Task: estimate the HSE06 result for Si on Al's site next to a vacancy of Al in alpha-Al2O3 (R-3c) (remark: Si_Al–v_Al can rearrange into a lower defect; v_Al can rearrange into a lower defect).
Answer: binding energy E$_{b}$ ((Si$_{\mathrm{Al}}$-V$_{\mathrm{Al}}$)$^{+1}$ formed from Si$_{\mathrm{Al}}^{+1}$ + V$_{\mathrm{Al}}^{0}$, positive means attraction) 0.73 eV, binding energy E$_{b}$ ((Si$_{\mathrm{Al}}$-V$_{\mathrm{Al}}$)$^{0}$ formed from Si$_{\mathrm{Al}}^{+1}$ + V$_{\mathrm{Al}}^{-1}$, positive means attraction) 1.06 eV, binding energy E$_{b}$ ((Si$_{\mathrm{Al}}$-V$_{\mathrm{Al}}$)$^{-1}$ formed from Si$_{\mathrm{Al}}^{+1}$ + V$_{\mathrm{Al}}^{-2}$, positive means attraction) 1.37 eV and binding energy E$_{b}$ ((Si$_{\mathrm{Al}}$-V$_{\mathrm{Al}}$)$^{-2}$ formed from Si$_{\mathrm{Al}}^{+1}$ + V$_{\mathrm{Al}}^{-3}$, positive means attraction) 1.62 eV